Crystal & System & Theory & Remark & Result \\
\hline
gaseous GaMe3(NCMe) & name: (acetonitrile)trimethylgallium & G0W0@ωB97X-D3(BJ)//ωB97X-D3(BJ) & not checked against measurements & binding energy of occupied level 2, counted from the highest, with levels of like energy grouped 11.9 eV; binding energy of occupied level 3, counted from the highest, with levels of like energy grouped 12.7 eV; binding energy of occupied level 4, counted from the highest, with levels of like energy grouped 13.0 eV; binding energy of occupied level 5, counted from the highest, with levels of like energy grouped 13.7 eV; binding energy of occupied level 6, counted from the highest, with levels of like energy grouped 15.8 eV; binding energy of occupied level 7, counted from the highest, with levels of like energy grouped 17.0 eV \\
reaction Zr(N(CH3)2)3Cp(g) + 2 SiCl4(g) + 5 H2(g) → ZrSi2(s) + 3 CH3NCH2(g) + 5/2 C2H4(g) + 8 HCl(g) & - & RPBE//rev-vdW-DF2 & this method missed its lab check, putting depositions too far uphill & electronic reaction energy ΔE$_{r}$ 8.21 eV; Gibbs free energy change at 200 °C for gaseous reactants and products each at 1 bar 3.63 eV; Gibbs free energy change at 300 °C for gaseous reactants and products each at 1 bar 2.71 eV; Gibbs free energy change at 400 °C for gaseous reactants and products each at 1 bar 1.81 eV \\
α-cristobalite SiO$_{2}$(101) surface with 4.9 single silanol groups per nm² & band of the bend of OH bonded to C and Hf (mixed with the wag of CH2 bonded to C and O; twist of CH2 bonded to C and O; the higher in wavenumber of 2 such; one mode per cell) at the reacting site after the step O-HfCl3* + glycol → O-HfCl2(OCH2CH2OH)* + HCl (earlier: HfCl4 binds at O-H and loses Cl as HCl), 1.6 nm² surface cell & DFT-PBEsol & such values missed their lab check in r2SCAN+rVV10; another conformer than in r2SCAN+rVV10; the product may have lower forms & harm. freq. 1146 cm⁻¹ \\
amorphous indium gallium zinc oxide with an atomic ratio of In:Ga:Zn = 3:1:1 & O atom (of those within 4 Å) whose 1s level changes most at an O vacancy (charge 0) & r²SCAN with a full core hole & such values missed their lab check; a learned potential made the glass; some sites may ionize in a larger cell; some sites aren't minima in HSE06; some sites include a lasting rearrangement of the glass & 1σ width of the distribution of O K-edge spectral centroids over 31 absorbing sites 0.25 eV; centroid of the O K-edge X-ray absorption spectrum from 528 to 548 eV, broadened by 1 eV, aligned to the experimental peak of ZnO and averaged over the 3 O sites coordinated by 2 In and 1 Ga 538.63 eV; normalized first moment of the O K-edge absorption spectrum over 528–548 eV (1 eV broadening, calibrated to the measured ZnO peak, 3-site average for O bound to 2 In, 1 Ga and 1 Zn) 538.32 eV; spectral center of mass of the oxygen K-edge XAS within 528–548 eV, after 1 eV broadening and alignment to the measured ZnO peak, mean over the 6 oxygen sites 3-fold coordinated by indium 538.34 eV; centroid of the O K-edge X-ray absorption spectrum from 528 to 548 eV, broadened by 1 eV, aligned to the experimental peak of ZnO and averaged over the 4 O sites coordinated by 3 In and 1 Ga 538.28 eV; normalized first moment of the O K-edge absorption spectrum over 528–548 eV (1 eV broadening, calibrated to the measured ZnO peak, 3-site average for O bound to 1 In, 1 Ga and 2 Zn) 538.57 eV \\
substitutional defect (CH$_{2}$)_N in an unsupported h-BN monolayer & - & r²SCAN+rVV10 with spin–orbit coupling & the same atoms are lower as another defect; the conduction band edge is a weakly bound state; such values missed their lab check & (0/+) thermodynamic transition level below the conduction band edge 3.38 eV; (-/0) thermodynamic transition level below the conduction band edge 2.93 eV \\
amorphous In-Zn mixed oxide with a molar In-to-Zn ratio of 2:1 & O atom (bonded to 3 In and 1 Zn at 2.10 to 2.20 Å), quenched structure 4, no defects & LAK on r²SCAN geometries & such values missed their lab check; a learned potential made the glass & C_Q (e²qQ/h) of ¹⁷O 1.44 MHz \\
amorphous Ga-Zn mixed oxide with a molar Ga-to-Zn ratio of 2:1 & O atom (bonded to 2 Ga and 1 Zn at 1.84 to 1.96 Å), quenched structure 4, no defects & r²SCAN with semicore states & such values missed their lab check; a learned potential made the glass & C_Q (e²qQ/h) of ¹⁷O 6.26 MHz \\
bare GaN(10-10) & ordered monolayer of the amine C10H6F17N (R-NH2 → RNH2*, R = 1H,1H,2H,2H-perfluorodecyl), 2.03 molecules per nm², 1 per cell & rev-vdW-DF2 & this kind of calculation missed its lab check; such tilts were far too large; protons moved, so the layer isn't quite the equation's product & chain tilt with respect to the substrate normal 63 deg \\